DFT results

At the r2SCAN+rVV10 level, the reaction GeH3Cl(g) → GeH3* + Cl* (dissociative adsorption; the two halves go to facing atoms of two dimer rows) at whichever two nearby dimer atoms give the lowest path (bare Ge and bare Ge) on clean Ge(001)-2x1 (surface cell area 2.56 nm²) (remark: this method missed its lab check on barriers; no saddle was found; the barrier from the intact adsorbed state is unknown) shows an activation barrier (from the start of the path) of 0.00 eV. According to RPBE//r2SCAN+rVV10, the reaction O-H* + SiMe2Cl2 → O-SiMe2Cl* + HCl (first ligand exchange) on a-SiO2 at a surface coverage of 4.1 OH/nm² (1.45 nm² surface cell) (remark: r2SCAN+rVV10 missed its lab check on barriers; one patch of a glass that a learned potential made) has an activation barrier (from the adsorbed state) of 1.27 eV, a transition-state energy (relative to the separated reactants) of 1.38 eV, a reverse barrier (from the adsorbed products) of 1.29 eV and an overall barrier (largest rise from any state to a later one, desorption included) of 1.38 eV. At the RPBE//r2SCAN+rVV10 level, the etch step (*Si)2(*SiF)Si• + SF4(g) → (*Si)2(*SiF)SiF + SF3(g) (the dangling bond taking F from SF4) on F/Si(100)-(2×1) with F-Si-Si-F dimers (1.18 nm² supercell) (remark: r2SCAN+rVV10 missed its lab check on barriers; semilocal DFT tends to lower or remove radicals' barriers) shows an activation barrier (from the adsorbed state) of 0.06 eV, a transition-state energy (relative to the separated reactants) of 0.37 eV and a reverse barrier (from the adsorbed products) of 1.83 eV.